Simulation summary

According to PBEsol, WMoAgAl5 (space group P4/mmm) has a Voigt–Reuss–Hill shear modulus of 94.75 GPa, a Hill Young's modulus E_H of 236.1 GPa, an elastic stiffness coefficient c11 of 247.7 GPa, an elastic stiffness coefficient c12 of 151.5 GPa, an elastic stiffness coefficient c13 of 77.57 GPa and an elastic stiffness coefficient c33 of 287.8 GPa.